First-principles data

| formula | system | functional | remark | silicon segregation energy ΔE_seg (zero at the film center, negative = more stable) [eV per Si] |
|---|---|---|---|---|
| M-phase (P21/c) Hf0.5Zr0.5O2 (001) film with 6 layers of metal ions and vacuum on both sides | Hf and Zr in alternate planes, 2×1 cell, bare, doped with 1 Si for Hf per 53 Å² cell, dopants in the second cation layer at the face with the lower vacuum level before doping | r2SCAN on r2SCAN+rVV10 geometries | the same calculation in r2SCAN+rVV10 missed its lab check | 0.031 |
| free-standing HfO2 slab (parent phase: tetragonal P42/nmc, orientation: (101), cation layers: 6) | indexed on a 3.6 × 3.6 × 5.2 Å cell, with 2 H2O taken up on each face, doped with 1 Si for Hf per 45 Å² cell, dopants in the outermost cation layer at the face with the lower vacuum level before doping | LDA on r2SCAN+rVV10 geometries | the same calculation in r2SCAN+rVV10 missed its lab check; includes the doped film's leaving its phase | -0.320 |